DFT results

Crystal & System & Functional & Remark & Phonon thermal conductivity normal to the c-axis at room temperature [W/mK] & κ_L ∥ c at room temperature [W/mK] \\
\hline
InN & Si substituting for In, [defect] = 1×10²⁰ cm⁻³, q = +1, ignoring scattering from mobile carriers & r2SCAN + T-matrix and Boltzmann transport & this method missed its lab check on dopants that give free carriers; the defect's scattering is probably a little low & 58.5 & 63.0 \\